Compound	Case	Theory	Magnetization integrated over the atomic spheres of the S at 8.13 fs [μ_B]	Magnetization integrated over the atomic spheres of the S at 17.01 fs [μ_B]	Magnetization integrated over the atomic spheres of the S at 25.47 fs [μ_B]	Magnetization integrated over the atomic spheres of the S at 37.99 fs [μ_B]	Magnetization integrated over the atomic spheres of the S at 54.43 fs [μ_B]	Magnetization integrated over the atomic spheres of the S at 71.41 fs [μ_B]
molybdenum (100) (clean starting surface, added sulfur coverage 5.1 nm⁻²)	recoil ejection of S from the surface, 0.79 nm² slab at 0 K, outermost S with 5 bonds to substrate Mo, launched at 7.471 eV along the outward normal, single run	r²SCAN molecular dynamics	0.00	0.00	0.00	0.00	0.66	0.81